Within PBEsol on HSE06 geometries, interstitial Y in diamond cubic Si (Fd-3m) (charge +1, spin 1, about C3v symmetry, nucleus: Si with 4 Si at 2.34 to 2.54 Å and 1 Y at 2.82 Å, 2.82 Å from the atom with the most spin, mean of 3 alike) (remark: the ground state is unsure) is found to have a net spin on the atom (in its Voronoi cell) of 0.066 electrons.